Relaxed structures from a DFT study of CH3CH2O adsorbed on Ir(111) precovered with 3.1 acac per nm²

They can include metastable forms and reference structures, such as a clean host or a free molecule. Learned potentials proposed many of the starting structures, and made any amorphous part.

A slab (C27H40Ir150O11), relaxed in rev-vdW-DF2 with the first 100 atoms held:
228
Lattice="13.643 0 0 -6.8215 11.8152 0 0 0 30" pbc="T T F"
Ir 1.364 0.788 6
Ir 4.093 0.788 6
Ir 6.821 0.788 6
Ir 9.55 0.788 6
Ir 12.279 0.788 6
Ir 0 3.151 6
Ir 2.729 3.151 6
Ir 5.457 3.151 6
Ir 8.186 3.151 6
Ir 10.914 3.151 6
Ir -1.364 5.514 6
Ir 1.364 5.514 6
Ir 4.093 5.514 6
Ir 6.822 5.514 6
Ir 9.55 5.514 6
Ir -2.729 7.877 6
Ir 0 7.877 6
Ir 2.729 7.877 6
Ir 5.457 7.877 6
Ir 8.186 7.877 6
Ir -4.093 10.24 6
Ir -1.364 10.24 6
Ir 1.364 10.24 6
Ir 4.093 10.24 6
Ir 6.822 10.24 6
Ir 0 0 8.228
Ir 2.729 0 8.228
Ir 5.457 0 8.228
Ir 8.186 0 8.228
Ir 10.914 0 8.228
Ir -1.364 2.363 8.228
Ir 1.364 2.363 8.228
Ir 4.093 2.363 8.228
Ir 6.822 2.363 8.228
Ir 9.55 2.363 8.228
Ir -2.729 4.726 8.228
Ir 0 4.726 8.228
Ir 2.729 4.726 8.228
Ir 5.457 4.726 8.228
Ir 8.186 4.726 8.228
Ir -4.093 7.089 8.228
Ir -1.364 7.089 8.228
Ir 1.364 7.089 8.228
Ir 4.093 7.089 8.228
Ir 6.821 7.089 8.228
Ir -5.457 9.452 8.228
Ir -2.729 9.452 8.228
Ir 0 9.452 8.228
Ir 2.729 9.452 8.228
Ir 5.457 9.452 8.228
Ir 0 1.575 10.456
Ir 2.729 1.575 10.456
Ir 5.457 1.575 10.456
Ir 8.186 1.575 10.456
Ir 10.914 1.575 10.456
Ir -1.364 3.938 10.456
Ir 1.364 3.938 10.456
Ir 4.093 3.938 10.456
Ir 6.822 3.938 10.456
Ir 9.55 3.938 10.456
Ir -2.729 6.301 10.456
Ir 0 6.301 10.456
Ir 2.729 6.301 10.456
Ir 5.457 6.301 10.456
Ir 8.186 6.301 10.456
Ir -4.093 8.665 10.456
Ir -1.364 8.665 10.456
Ir 1.364 8.665 10.456
Ir 4.093 8.665 10.456
Ir 6.821 8.665 10.456
Ir -5.457 11.027 10.456
Ir -2.729 11.027 10.456
Ir 0 11.027 10.456
Ir 2.729 11.027 10.456
Ir 5.457 11.027 10.456
Ir 1.364 0.788 12.684
Ir 4.093 0.788 12.684
Ir 6.821 0.788 12.684
Ir 9.55 0.788 12.684
Ir 12.279 0.788 12.684
Ir 0 3.151 12.684
Ir 2.729 3.151 12.684
Ir 5.457 3.151 12.684
Ir 8.186 3.151 12.684
Ir 10.914 3.151 12.684
Ir -1.364 5.514 12.684
Ir 1.364 5.514 12.684
Ir 4.093 5.514 12.684
Ir 6.822 5.514 12.684
Ir 9.55 5.514 12.684
Ir -2.729 7.877 12.684
Ir 0 7.877 12.684
Ir 2.729 7.877 12.684
Ir 5.457 7.877 12.684
Ir 8.186 7.877 12.684
Ir -4.093 10.24 12.684
Ir -1.364 10.24 12.684
Ir 1.364 10.24 12.684
Ir 4.093 10.24 12.684
Ir 6.822 10.24 12.684
Ir 2.723 0.031 14.917
Ir 5.459 0.013 14.896
Ir 8.177 0.003 14.914
Ir 13.62 -0.001 14.925
Ir 1.345 2.353 14.926
Ir 4.082 2.377 14.937
Ir 6.826 2.356 14.903
Ir 9.545 2.364 14.92
Ir 12.267 2.357 14.896
Ir -2.724 4.747 14.898
Ir 0 4.742 14.889
Ir 2.723 4.721 14.89
Ir 5.452 4.72 14.886
Ir 8.214 4.739 14.929
Ir -4.087 7.095 14.927
Ir -1.364 7.096 14.894
Ir 1.359 7.079 14.933
Ir 4.079 7.077 14.882
Ir 6.832 7.101 14.913
Ir 2.71 9.427 14.917
Ir -2.743 9.453 14.898
Ir -0.001 9.461 14.918
Ir 5.459 9.457 14.929
Ir 8.178 9.452 14.912
Ir 4.101 11.811 14.924
Ir -1.352 3.94 17.017
Ir 6.837 3.965 17.037
Ir 5.462 6.3 17.037
Ir -2.759 11.025 17.04
Ir 2.707 11.013 17.043
Ir -0.047 1.562 17.118
Ir 2.714 1.559 17.144
Ir 5.459 1.57 17.131
Ir 8.194 1.563 17.103
Ir 1.352 3.925 17.081
Ir 4.17 3.961 17.09
Ir 9.578 3.953 17.113
Ir 0.018 6.245 17.08
Ir 8.211 6.292 17.128
Ir 1.374 8.645 17.131
Ir 4.082 8.609 17.061
Ir -4.075 8.672 17.096
Ir -1.368 8.695 17.08
Ir -5.457 11.046 17.058
Ir 0.008 11.034 17.119
Ir 10.91 1.587 17.166
Ir 2.76 6.24 17.223
Ir -2.654 6.337 17.223
Ir 6.817 8.66 17.18
Ir 5.39 10.98 17.197
C 1.706 4.14 19.125
O 4.066 4.452 19.079
C 2.877 5.171 19.141
O -0.442 6.102 19.069
C -1.334 8.301 19.12
O -0.265 1.584 19.232
O 9.725 3.829 19.193
C -1.644 6.784 19.161
O 1.078 8.646 19.235
O -4.253 8.891 19.244
C 5.599 1.478 19.294
O 7.997 1.655 19.294
C 10.945 1.727 19.271
O 2.576 1.872 19.259
O 7.98 6.277 19.261
C 7.014 8.48 19.319
H 4.054 9.184 19.278
O 5.185 10.925 19.269
O -0.348 11.062 19.28
H 3.111 10.678 19.356
C 6.862 2.182 19.543
C 8.218 9.32 19.517
H 10.329 0.88 19.645
H 0.822 4.572 19.621
H -2.143 8.841 19.626
C 5.623 0.077 19.71
H 4.754 2.027 19.715
C 4.077 10.223 19.733
C 2.13 2.902 19.819
C 7.253 7.124 19.833
C -0.038 8.577 19.801
H 6.157 8.95 19.809
C 12.314 1.52 19.886
C 10.217 2.91 19.875
H -4.808 11.325 20.002
H 7.611 4.121 20.114
H 3.648 6.923 20.142
H 5.821 3.952 20.179
H 7.074 10.985 20.203
C 6.781 3.447 20.349
C 2.874 6.157 20.295
C -5.555 10.584 20.314
H -2.563 5.255 20.353
C -2.443 6.34 20.369
H 1.901 6.656 20.36
H -3.434 6.811 20.38
H -2.506 10.473 20.681
C -2.099 11.479 20.843
H 3.901 0.379 20.963
H 5.656 6.348 20.998
C 6.668 6.756 21.168
C 2.134 2.885 21.324
H 3.077 5.632 21.25
H -1.902 6.615 21.296
C 0 8.662 21.305
C 4.028 10.099 21.253
C 12.523 1.35 21.373
C 10.002 3.042 21.361
H 6.837 3.161 21.42
H -5.38 10.327 21.38
H -0.306 0.636 21.539
H 3.276 9.344 21.527
H 9.263 3.827 21.55
H 0.766 9.384 21.621
H 2.036 1.861 21.708
H 3.105 3.292 21.659
H 1.347 3.53 21.737
H 7.271 5.977 21.652
H 0.283 7.668 21.693
H -0.976 8.928 21.726
H 5.004 9.782 21.656
H 3.749 11.047 21.735
H 9.653 2.09 21.788
H -0.803 2.315 21.801
H 6.571 7.633 21.822
H -1.504 11.468 21.775
H 11.626 1.013 21.898
H 10.935 3.323 21.87

A slab (C27H40Ir150O11), relaxed in rev-vdW-DF2 with the first 100 atoms held:
228
Lattice="13.643 0 0 -6.8215 11.8152 0 0 0 30" pbc="T T F"
Ir 1.364 0.788 6
Ir 4.093 0.788 6
Ir 6.821 0.788 6
Ir 9.55 0.788 6
Ir 12.279 0.788 6
Ir 0 3.151 6
Ir 2.729 3.151 6
Ir 5.457 3.151 6
Ir 8.186 3.151 6
Ir 10.914 3.151 6
Ir -1.364 5.514 6
Ir 1.364 5.514 6
Ir 4.093 5.514 6
Ir 6.822 5.514 6
Ir 9.55 5.514 6
Ir -2.729 7.877 6
Ir 0 7.877 6
Ir 2.729 7.877 6
Ir 5.457 7.877 6
Ir 8.186 7.877 6
Ir -4.093 10.24 6
Ir -1.364 10.24 6
Ir 1.364 10.24 6
Ir 4.093 10.24 6
Ir 6.822 10.24 6
Ir 0 0 8.228
Ir 2.729 0 8.228
Ir 5.457 0 8.228
Ir 8.186 0 8.228
Ir 10.914 0 8.228
Ir -1.364 2.363 8.228
Ir 1.364 2.363 8.228
Ir 4.093 2.363 8.228
Ir 6.822 2.363 8.228
Ir 9.55 2.363 8.228
Ir -2.729 4.726 8.228
Ir 0 4.726 8.228
Ir 2.729 4.726 8.228
Ir 5.457 4.726 8.228
Ir 8.186 4.726 8.228
Ir -4.093 7.089 8.228
Ir -1.364 7.089 8.228
Ir 1.364 7.089 8.228
Ir 4.093 7.089 8.228
Ir 6.821 7.089 8.228
Ir -5.457 9.452 8.228
Ir -2.729 9.452 8.228
Ir 0 9.452 8.228
Ir 2.729 9.452 8.228
Ir 5.457 9.452 8.228
Ir 0 1.575 10.456
Ir 2.729 1.575 10.456
Ir 5.457 1.575 10.456
Ir 8.186 1.575 10.456
Ir 10.914 1.575 10.456
Ir -1.364 3.938 10.456
Ir 1.364 3.938 10.456
Ir 4.093 3.938 10.456
Ir 6.822 3.938 10.456
Ir 9.55 3.938 10.456
Ir -2.729 6.301 10.456
Ir 0 6.301 10.456
Ir 2.729 6.301 10.456
Ir 5.457 6.301 10.456
Ir 8.186 6.301 10.456
Ir -4.093 8.665 10.456
Ir -1.364 8.665 10.456
Ir 1.364 8.665 10.456
Ir 4.093 8.665 10.456
Ir 6.821 8.665 10.456
Ir -5.457 11.027 10.456
Ir -2.729 11.027 10.456
Ir 0 11.027 10.456
Ir 2.729 11.027 10.456
Ir 5.457 11.027 10.456
Ir 1.364 0.788 12.684
Ir 4.093 0.788 12.684
Ir 6.821 0.788 12.684
Ir 9.55 0.788 12.684
Ir 12.279 0.788 12.684
Ir 0 3.151 12.684
Ir 2.729 3.151 12.684
Ir 5.457 3.151 12.684
Ir 8.186 3.151 12.684
Ir 10.914 3.151 12.684
Ir -1.364 5.514 12.684
Ir 1.364 5.514 12.684
Ir 4.093 5.514 12.684
Ir 6.822 5.514 12.684
Ir 9.55 5.514 12.684
Ir -2.729 7.877 12.684
Ir 0 7.877 12.684
Ir 2.729 7.877 12.684
Ir 5.457 7.877 12.684
Ir 8.186 7.877 12.684
Ir -4.093 10.24 12.684
Ir -1.364 10.24 12.684
Ir 1.364 10.24 12.684
Ir 4.093 10.24 12.684
Ir 6.822 10.24 12.684
Ir 2.723 0.031 14.916
Ir 5.457 0.014 14.896
Ir 8.176 0.003 14.914
Ir 1.349 2.364 14.901
Ir 4.079 2.378 14.937
Ir 6.824 2.356 14.9
Ir 9.55 2.365 14.932
Ir 12.265 2.359 14.897
Ir -2.715 4.737 14.941
Ir -0.013 4.734 14.916
Ir 2.725 4.725 14.884
Ir 5.452 4.722 14.88
Ir 8.213 4.74 14.92
Ir -4.083 7.093 14.931
Ir -1.364 7.093 14.901
Ir 1.355 7.079 14.934
Ir 4.08 7.079 14.879
Ir 6.833 7.101 14.911
Ir 2.709 9.428 14.916
Ir 8.18 9.447 14.911
Ir -2.745 9.453 14.898
Ir -0.002 9.463 14.917
Ir 5.458 9.456 14.928
Ir 4.1 11.808 14.92
Ir 6.796 11.8 14.892
Ir -0.009 1.523 17.04
Ir 6.836 3.966 17.033
Ir 5.467 6.304 17.033
Ir -2.763 11.029 17.04
Ir 2.71 11.011 17.045
Ir 5.451 1.574 17.127
Ir 8.183 1.567 17.098
Ir -1.344 3.912 17.103
Ir 1.375 3.924 17.082
Ir 4.168 3.966 17.082
Ir 9.56 3.968 17.119
Ir 0.021 6.253 17.084
Ir 8.208 6.301 17.123
Ir 4.083 8.616 17.058
Ir -4.076 8.674 17.1
Ir -1.371 8.706 17.081
Ir 1.373 8.653 17.131
Ir 0.003 11.04 17.118
Ir -5.468 11.057 17.062
Ir 2.693 1.564 17.151
Ir 10.897 1.573 17.158
Ir 2.765 6.256 17.199
Ir -2.652 6.352 17.225
Ir 6.816 8.662 17.173
Ir 5.409 10.996 17.204
C 1.766 4.209 19.115
O 4.11 4.526 19.058
C 2.915 5.248 19.123
O -0.382 6.186 19.063
C -1.34 8.333 19.126
O -1.113 3.494 19.206
O 9.561 3.894 19.22
C -1.614 6.812 19.162
O 1.075 8.679 19.232
O 5.2 10.92 19.248
C 5.565 1.465 19.287
O 7.956 1.656 19.28
C 10.81 1.825 19.269
O 2.55 1.912 19.296
O 7.968 6.282 19.251
C 7.007 8.489 19.311
O -4.263 8.921 19.251
H 4.034 9.194 19.326
H 3.121 10.712 19.319
O -0.356 11.063 19.28
C 6.815 2.188 19.526
C 12.149 2.357 19.622
H 0.867 4.622 19.601
H -2.154 8.865 19.632
C 8.209 9.324 19.553
C 5.606 0.069 19.711
H 4.715 2.005 19.707
C 4.08 10.255 19.723
H 10.645 0.871 19.779
C 9.912 2.869 19.843
C 2.218 2.995 19.837
C 7.249 7.132 19.828
C -0.04 8.613 19.8
H 6.144 8.951 19.797
H 5.752 3.942 20.149
H 7.537 4.135 20.13
H 3.698 7.012 20.089
H -4.835 11.308 20.113
H 0.275 1.336 20.233
C 6.713 3.447 20.338
H -2.529 5.237 20.306
C 2.925 6.25 20.263
H 1.954 6.751 20.329
H 7.049 10.943 20.323
C -2.409 6.323 20.357
H -3.398 6.797 20.384
C -5.574 10.55 20.404
C -0.657 1.704 20.683
H -2.505 10.463 20.706
C -2.101 11.473 20.856
H 3.896 0.368 20.979
H 5.67 6.345 21.009
H 12.474 0.86 21.154
H 3.139 5.743 21.225
C 6.678 6.767 21.169
C 4.034 10.234 21.248
C 9.712 2.841 21.337
C 2.37 3.057 21.335
H -1.864 6.569 21.29
C 0.003 8.691 21.305
H -0.393 2.465 21.435
H 6.744 3.153 21.408
H 3.386 3.435 21.546
H -5.385 10.257 21.457
H 9.202 1.91 21.627
H 0.748 9.433 21.622
H 3.186 9.617 21.582
H 9.137 3.709 21.675
H 7.296 6 21.654
H 0.318 7.704 21.685
H -0.978 8.925 21.733
H 4.961 9.807 21.663
H 3.909 11.248 21.66
H 2.273 2.06 21.785
H 10.694 2.849 21.837
H 1.654 3.755 21.788
H 6.575 7.648 21.817
H -1.497 11.472 21.781

A slab (C27H40Ir150O11), relaxed in rev-vdW-DF2 with the first 100 atoms held:
228
Lattice="13.643 0 0 -6.8215 11.8152 0 0 0 30" pbc="T T F"
Ir 1.364 0.788 6
Ir 4.093 0.788 6
Ir 6.821 0.788 6
Ir 9.55 0.788 6
Ir 12.279 0.788 6
Ir 0 3.151 6
Ir 2.729 3.151 6
Ir 5.457 3.151 6
Ir 8.186 3.151 6
Ir 10.914 3.151 6
Ir -1.364 5.514 6
Ir 1.364 5.514 6
Ir 4.093 5.514 6
Ir 6.822 5.514 6
Ir 9.55 5.514 6
Ir -2.729 7.877 6
Ir 0 7.877 6
Ir 2.729 7.877 6
Ir 5.457 7.877 6
Ir 8.186 7.877 6
Ir -4.093 10.24 6
Ir -1.364 10.24 6
Ir 1.364 10.24 6
Ir 4.093 10.24 6
Ir 6.822 10.24 6
Ir 0 0 8.228
Ir 2.729 0 8.228
Ir 5.457 0 8.228
Ir 8.186 0 8.228
Ir 10.914 0 8.228
Ir -1.364 2.363 8.228
Ir 1.364 2.363 8.228
Ir 4.093 2.363 8.228
Ir 6.822 2.363 8.228
Ir 9.55 2.363 8.228
Ir -2.729 4.726 8.228
Ir 0 4.726 8.228
Ir 2.729 4.726 8.228
Ir 5.457 4.726 8.228
Ir 8.186 4.726 8.228
Ir -4.093 7.089 8.228
Ir -1.364 7.089 8.228
Ir 1.364 7.089 8.228
Ir 4.093 7.089 8.228
Ir 6.821 7.089 8.228
Ir -5.457 9.452 8.228
Ir -2.729 9.452 8.228
Ir 0 9.452 8.228
Ir 2.729 9.452 8.228
Ir 5.457 9.452 8.228
Ir 0 1.575 10.456
Ir 2.729 1.575 10.456
Ir 5.457 1.575 10.456
Ir 8.186 1.575 10.456
Ir 10.914 1.575 10.456
Ir -1.364 3.938 10.456
Ir 1.364 3.938 10.456
Ir 4.093 3.938 10.456
Ir 6.822 3.938 10.456
Ir 9.55 3.938 10.456
Ir -2.729 6.301 10.456
Ir 0 6.301 10.456
Ir 2.729 6.301 10.456
Ir 5.457 6.301 10.456
Ir 8.186 6.301 10.456
Ir -4.093 8.665 10.456
Ir -1.364 8.665 10.456
Ir 1.364 8.665 10.456
Ir 4.093 8.665 10.456
Ir 6.821 8.665 10.456
Ir -5.457 11.027 10.456
Ir -2.729 11.027 10.456
Ir 0 11.027 10.456
Ir 2.729 11.027 10.456
Ir 5.457 11.027 10.456
Ir 1.364 0.788 12.684
Ir 4.093 0.788 12.684
Ir 6.821 0.788 12.684
Ir 9.55 0.788 12.684
Ir 12.279 0.788 12.684
Ir 0 3.151 12.684
Ir 2.729 3.151 12.684
Ir 5.457 3.151 12.684
Ir 8.186 3.151 12.684
Ir 10.914 3.151 12.684
Ir -1.364 5.514 12.684
Ir 1.364 5.514 12.684
Ir 4.093 5.514 12.684
Ir 6.822 5.514 12.684
Ir 9.55 5.514 12.684
Ir -2.729 7.877 12.684
Ir 0 7.877 12.684
Ir 2.729 7.877 12.684
Ir 5.457 7.877 12.684
Ir 8.186 7.877 12.684
Ir -4.093 10.24 12.684
Ir -1.364 10.24 12.684
Ir 1.364 10.24 12.684
Ir 4.093 10.24 12.684
Ir 6.822 10.24 12.684
Ir 8.174 0.006 14.909
Ir 10.937 0.001 14.931
Ir 13.634 0.008 14.909
Ir -1.365 2.367 14.898
Ir 1.348 2.374 14.894
Ir 4.103 2.36 14.9
Ir 6.823 2.361 14.935
Ir 9.555 2.354 14.947
Ir -2.73 4.743 14.931
Ir 0.011 4.734 14.918
Ir 2.72 4.736 14.908
Ir 5.471 4.719 14.872
Ir 8.206 4.71 14.932
Ir -4.08 7.102 14.93
Ir -1.367 7.096 14.928
Ir 1.361 7.089 14.902
Ir 4.099 7.077 14.899
Ir 6.823 7.072 14.923
Ir -2.729 9.448 14.888
Ir 2.728 9.448 14.864
Ir 8.186 9.434 14.92
Ir -0.011 9.467 14.93
Ir 5.478 9.452 14.932
Ir -4.092 11.804 14.889
Ir -1.359 11.81 14.931
Ir 2.679 1.575 17.039
Ir 4.098 3.91 17.026
Ir 4.056 8.65 17.042
Ir 2.721 10.982 17.048
Ir -5.474 11.062 17.047
Ir 10.911 1.493 17.108
Ir 5.43 1.617 17.119
Ir 8.17 1.598 17.105
Ir 1.37 3.916 17.104
Ir 9.576 3.929 17.12
Ir -1.357 3.951 17.084
Ir -2.74 6.325 17.117
Ir -0.001 6.306 17.095
Ir 2.722 6.318 17.148
Ir 5.405 6.274 17.08
Ir 8.196 6.314 17.108
Ir 6.841 8.63 17.125
Ir -1.345 8.662 17.147
Ir 1.377 8.697 17.059
Ir -2.766 11.064 17.056
Ir -0.036 1.597 17.227
Ir 6.828 4.003 17.184
Ir -4.075 8.752 17.217
Ir 0.019 11.038 17.203
Ir 5.443 10.957 17.153
O -3.001 10.753 19.033
O 11.348 1.441 19.076
C -1.045 2.058 19.149
C -1.354 3.575 19.131
C 6.687 4.98 19.12
O 5.47 5.666 19.052
C 7.793 6.071 19.14
C -3.304 9.401 19.139
O 5.581 10.831 19.132
O 5.194 1.367 19.208
O 8.367 1.425 19.186
O 1.683 3.907 19.22
O 9.863 3.856 19.208
O -2.612 6.356 19.237
O 6.796 8.29 19.243
C -1.928 8.638 19.185
C 2.651 6.102 19.308
O 0.263 6.447 19.274
C -0.005 11.391 19.327
H 4.448 9.154 19.535
C 1.427 6.865 19.583
H 3.574 10.706 19.593
H -0.581 4.161 19.651
C 2.521 4.701 19.729
H 8.678 5.718 19.693
H 3.536 6.574 19.749
C 5.643 0.375 19.833
C 7.965 0.41 19.803
C 10.963 3.753 19.796
C -2.111 7.344 19.833
C 7.194 7.257 19.819
H -1.257 9.251 19.801
C 4.554 10.23 19.847
H 0.032 10.452 19.891
H 5.922 3.243 20.142
H 0.026 0.483 20.163
H -5.141 9.77 20.209
C -0.176 1.553 20.289
H 0.764 2.117 20.318
H 7.694 3.462 20.27
C 6.726 3.979 20.26
H 2.461 8.632 20.252
H 0.671 8.697 20.419
C -4.194 9.23 20.353
C 1.557 8.058 20.492
H -4.406 8.172 20.549
H 3.589 3.174 20.774
C 3.26 4.21 20.94
C 5.145 0.2 21.241
C 8.579 0.169 21.153
H 9.602 0.564 21.163
H 6.587 4.494 21.23
H 4.118 4.848 21.173
H -3.682 9.646 21.241
H 4.064 0.392 21.266
H -0.706 1.693 21.253
C 10.897 3.719 21.298
C -1.855 7.173 21.31
C 6.985 7.203 21.313
C 4.845 10.331 21.339
H -1.024 6.465 21.446
H 1.755 10.918 21.417
H 5.976 6.795 21.494
H 1.65 7.697 21.535
H 5.852 9.945 21.549
H 10.856 2.66 21.603
H -1.467 11.01 21.627
H 9.987 4.218 21.658
H 7.032 8.208 21.749
H 4.811 11.38 21.669
H -1.851 4.162 21.753
H 2.563 4.211 21.799
H 7.713 6.54 21.8
H -2.746 6.746 21.795
H -1.599 8.124 21.793
H 7.989 0.705 21.919
H 5.643 0.937 21.898
H 4.115 9.749 21.925

A slab (C25H35Ir150O10), relaxed in rev-vdW-DF2 with the first 100 atoms held:
220
Lattice="13.643 0 0 -6.8215 11.8152 0 0 0 30" pbc="T T F"
Ir 1.364 0.788 6
Ir 4.093 0.788 6
Ir 6.821 0.788 6
Ir 9.55 0.788 6
Ir 12.279 0.788 6
Ir 0 3.151 6
Ir 2.729 3.151 6
Ir 5.457 3.151 6
Ir 8.186 3.151 6
Ir 10.914 3.151 6
Ir -1.364 5.514 6
Ir 1.364 5.514 6
Ir 4.093 5.514 6
Ir 6.822 5.514 6
Ir 9.55 5.514 6
Ir -2.729 7.877 6
Ir 0 7.877 6
Ir 2.729 7.877 6
Ir 5.457 7.877 6
Ir 8.186 7.877 6
Ir -4.093 10.24 6
Ir -1.364 10.24 6
Ir 1.364 10.24 6
Ir 4.093 10.24 6
Ir 6.822 10.24 6
Ir 0 0 8.228
Ir 2.729 0 8.228
Ir 5.457 0 8.228
Ir 8.186 0 8.228
Ir 10.914 0 8.228
Ir -1.364 2.363 8.228
Ir 1.364 2.363 8.228
Ir 4.093 2.363 8.228
Ir 6.822 2.363 8.228
Ir 9.55 2.363 8.228
Ir -2.729 4.726 8.228
Ir 0 4.726 8.228
Ir 2.729 4.726 8.228
Ir 5.457 4.726 8.228
Ir 8.186 4.726 8.228
Ir -4.093 7.089 8.228
Ir -1.364 7.089 8.228
Ir 1.364 7.089 8.228
Ir 4.093 7.089 8.228
Ir 6.821 7.089 8.228
Ir -5.457 9.452 8.228
Ir -2.729 9.452 8.228
Ir 0 9.452 8.228
Ir 2.729 9.452 8.228
Ir 5.457 9.452 8.228
Ir 0 1.575 10.456
Ir 2.729 1.575 10.456
Ir 5.457 1.575 10.456
Ir 8.186 1.575 10.456
Ir 10.914 1.575 10.456
Ir -1.364 3.938 10.456
Ir 1.364 3.938 10.456
Ir 4.093 3.938 10.456
Ir 6.822 3.938 10.456
Ir 9.55 3.938 10.456
Ir -2.729 6.301 10.456
Ir 0 6.301 10.456
Ir 2.729 6.301 10.456
Ir 5.457 6.301 10.456
Ir 8.186 6.301 10.456
Ir -4.093 8.665 10.456
Ir -1.364 8.665 10.456
Ir 1.364 8.665 10.456
Ir 4.093 8.665 10.456
Ir 6.821 8.665 10.456
Ir -5.457 11.027 10.456
Ir -2.729 11.027 10.456
Ir 0 11.027 10.456
Ir 2.729 11.027 10.456
Ir 5.457 11.027 10.456
Ir 1.364 0.788 12.684
Ir 4.093 0.788 12.684
Ir 6.821 0.788 12.684
Ir 9.55 0.788 12.684
Ir 12.279 0.788 12.684
Ir 0 3.151 12.684
Ir 2.729 3.151 12.684
Ir 5.457 3.151 12.684
Ir 8.186 3.151 12.684
Ir 10.914 3.151 12.684
Ir -1.364 5.514 12.684
Ir 1.364 5.514 12.684
Ir 4.093 5.514 12.684
Ir 6.822 5.514 12.684
Ir 9.55 5.514 12.684
Ir -2.729 7.877 12.684
Ir 0 7.877 12.684
Ir 2.729 7.877 12.684
Ir 5.457 7.877 12.684
Ir 8.186 7.877 12.684
Ir -4.093 10.24 12.684
Ir -1.364 10.24 12.684
Ir 1.364 10.24 12.684
Ir 4.093 10.24 12.684
Ir 6.822 10.24 12.684
Ir -0.001 0.01 14.888
Ir 8.171 0.007 14.909
Ir 10.913 0.01 14.887
Ir -1.361 2.372 14.886
Ir 1.351 2.37 14.891
Ir 4.106 2.361 14.911
Ir 6.821 2.368 14.934
Ir 9.551 2.361 14.938
Ir -2.727 4.739 14.933
Ir 0.015 4.735 14.925
Ir 2.719 4.734 14.912
Ir 5.468 4.723 14.879
Ir 8.206 4.715 14.939
Ir -4.079 7.099 14.936
Ir -1.36 7.084 14.935
Ir 1.369 7.081 14.901
Ir 4.079 7.066 14.933
Ir 6.822 7.072 14.932
Ir -2.727 9.443 14.893
Ir 2.731 9.446 14.859
Ir 5.479 9.434 14.917
Ir 8.189 9.429 14.924
Ir -0.011 9.462 14.919
Ir -4.085 11.796 14.894
Ir -1.362 11.808 14.934
Ir 2.688 1.563 17.038
Ir 4.096 3.91 17.038
Ir 1.384 8.71 17.028
Ir 10.902 1.486 17.071
Ir 5.436 1.615 17.127
Ir 8.172 1.61 17.094
Ir -1.352 3.924 17.093
Ir 1.368 3.891 17.101
Ir 9.58 3.925 17.126
Ir -2.734 6.313 17.118
Ir 0.005 6.288 17.101
Ir 5.406 6.278 17.093
Ir 8.2 6.33 17.116
Ir -1.339 8.655 17.133
Ir 4.079 8.688 17.062
Ir 6.829 8.659 17.143
Ir -5.492 11.049 17.059
Ir 2.742 10.983 17.052
Ir 5.446 10.993 17.051
Ir -2.761 11.059 17.074
Ir -0.035 1.559 17.205
Ir 6.84 4.01 17.197
Ir -4.065 8.745 17.23
Ir 0.024 11.034 17.175
Ir 2.713 6.341 17.307
O 11.407 1.253 19.03
C -1.015 1.916 19.126
C -1.339 3.439 19.13
C 6.743 5.011 19.133
O 5.527 5.691 19.064
O 0.403 6.316 19.148
O -2.955 10.724 19.054
O 5.296 1.349 19.231
O 8.374 1.42 19.197
O 1.615 3.727 19.201
O 9.892 3.806 19.214
C 7.824 6.118 19.158
O -2.56 6.324 19.229
C -1.872 8.608 19.181
C -3.25 9.372 19.152
C 1.676 6.721 19.259
O 6.79 8.335 19.252
C 0.071 11.344 19.306
C 2.795 5.782 19.391
C 8.151 0.255 19.64
H 1.209 8.805 19.562
H -0.56 4.014 19.654
H 8.721 5.794 19.71
C 5.77 0.362 19.838
C 10.985 3.643 19.799
C 2.518 4.417 19.761
C -2.03 7.305 19.816
C 7.19 7.302 19.831
H -1.188 9.212 19.792
H 0.087 10.392 19.848
H 3.684 6.201 19.863
C 1.85 8.027 20.006
H 2.893 8.373 19.988
H -0.075 0.26 20.12
H 5.966 3.282 20.157
C -0.177 1.347 20.259
H 0.819 1.804 20.278
H 7.737 3.47 20.271
C 6.78 4.007 20.269
H -5.064 9.73 20.264
C -4.12 9.181 20.379
H 3.3 11.796 20.413
H 3.692 2.861 20.606
H -4.332 8.12 20.563
C 2.265 11.56 20.699
C 3.197 3.787 20.942
H 2.141 10.488 20.882
H 1.529 7.864 21.054
H -0.676 1.526 21.231
H 6.658 4.524 21.241
C 5.351 0.186 21.271
C 10.917 3.567 21.299
H -0.779 6.476 21.315
C -1.684 7.102 21.267
C 6.964 7.263 21.321
H -3.588 9.582 21.263
H 4.307 0.5 21.397
H 3.938 4.454 21.398
H 6.018 6.726 21.5
H 8.86 0.284 21.639
H 10.864 2.499 21.572
H -1.35 10.961 21.6
H 2.436 3.504 21.688
H 10.011 4.064 21.673
H 6.869 8.281 21.719
H -1.827 3.99 21.765
H -2.498 6.567 21.779
H 7.764 6.718 21.841
H -1.487 8.053 21.778
H 5.992 0.824 21.907
